Compound	Space group	Case	Method	Remark	Result
HfTa4NbC6	P3m1	-	DFT (PBEsol)	-	lowest optical phonon at the zone centre (negative if imaginary) 82.69 cm⁻¹; resistivity from phonons at 300 K (in the basal plane) 20.43 μΩ cm; resistivity from phonons at 300 K (along c) 25.40 μΩ cm; electron-phonon coupling constant λ 0.660; electrons' mean free path at 300 K 4.758 nm
TiV4W	F-43m	under biaxial strain of +2% in the (001) plane, other dimensions fixed	DFT (PBEsol)	-	lowest optical phonon at the zone centre (negative if imaginary) 143.2 cm⁻¹
ceria (CeO2)	-	(111) in-plane biaxial strain of +0.5%	hybrid DFT (HSE06)	-	lowest optical phonon at the zone centre (negative if imaginary) 265.1 cm⁻¹
beta-Sn	I4_1/amd	under biaxial strain of +2% in the (110) plane, other dimensions fixed	GFN1-xTB (tight binding)	-	lowest optical phonon at the zone centre (negative if imaginary) -55.99 cm⁻¹
CaCu2S2	P-3m1	-	DFT (r2SCAN)	-	lowest optical phonon at the zone centre (negative if imaginary) 73.85 cm⁻¹; mean lattice thermal conductivity at 300 K 1.728 W/(m K); lattice thermal conductivity across the c axis at 300 K 1.764 W/(m K); lattice thermal conductivity along the c axis at 300 K 1.655 W/(m K); mean lattice thermal conductivity at 300 K with a single isotope of each element 1.732 W/(m K)
CsPbSb	P63mc	-	DFT (r2SCAN)	-	lowest optical phonon at the zone centre (negative if imaginary) 25.52 cm⁻¹; lattice thermal conductivity along the c axis at 300 K 0.931 W/(m K)
Ba2RuBO6	Fm-3m	-	DFT (PBEsol)	not the ground state; doubtful	lowest optical phonon at the zone centre (negative if imaginary) -644.8 cm⁻¹
RhCu2	P-3m1	-	BEEF-vdW	-	lowest optical phonon at the zone centre (negative if imaginary) 92.27 cm⁻¹
Li5PSe	P4/mmm	-	DFT (r2SCAN)	-	lowest optical phonon at the zone centre (negative if imaginary) 120.8 cm⁻¹; mean electronic relative permittivity 5.456; long-wavelength refractive index (mean over directions) 2.336; birefringence (extraordinary less ordinary index) -0.003
Ca3SrO4	Cmmm	-	MACE-MPA-0 (machine-learned potential)	-	lowest optical phonon at the zone centre (negative if imaginary) 136.4 cm⁻¹
LiTcCl6	C2/m	-	rVV10	-	lowest optical phonon at the zone centre (negative if imaginary) 60.95 cm⁻¹
Ru7Pd	Im-3m	-	hybrid DFT (HSE06)	-	lowest optical phonon at the zone centre (negative if imaginary) -316.0 cm⁻¹
Rb3MoO3F3	R3	-	hybrid DFT (HSE06)	-	lowest optical phonon at the zone centre (negative if imaginary) 60.37 cm⁻¹
TiAu2	I4/mmm	+0.8% uniaxial strain along [100]	MACE-MPA-0 (machine-learned potential)	-	lowest optical phonon at the zone centre (negative if imaginary) 112.4 cm⁻¹
Nb8AsP7	Cmm2	under 3 GPa pressure	DFT (PBEsol)	-	lowest optical phonon at the zone centre (negative if imaginary) 92.57 cm⁻¹
CoIr7	Fm-3m	-	hybrid DFT (HSE06)	-	lowest optical phonon at the zone centre (negative if imaginary) 108.0 cm⁻¹
V4Fe	I4/m	under 6 GPa pressure	DFT (r2SCAN)	-	lowest optical phonon at the zone centre (negative if imaginary) 199.3 cm⁻¹
MgCdTe2	P4/mmm	-	DFT (PBEsol)	-	lowest optical phonon at the zone centre (negative if imaginary) 29.16 cm⁻¹
InGa2P3	I-4m2	under 2 GPa pressure	GFN1-xTB (tight binding)	-	lowest optical phonon at the zone centre (negative if imaginary) 64.06 cm⁻¹
Ti4IrAu	P4/mmm	using the Ti4IrCu cell parameters	DFT (r2SCAN)	-	lowest optical phonon at the zone centre (negative if imaginary) 80.24 cm⁻¹
TiAg2	P4/nmm	-	DFT (PBEsol)	-	lowest optical phonon at the zone centre (negative if imaginary) 71.02 cm⁻¹
AgHg2GaTe4	I-42m	-	DFT (PBEsol)	-	lowest optical phonon at the zone centre (negative if imaginary) 24.91 cm⁻¹
W2Ta	Cmmm	-	DFT (r2SCAN)	-	lowest optical phonon at the zone centre (negative if imaginary) 121.2 cm⁻¹
SnPtS2Te2	P2/m	-3.6% uniaxial deformation along [100], cell otherwise fixed	r2SCAN+D3(BJ)	-	lowest optical phonon at the zone centre (negative if imaginary) 82.93 cm⁻¹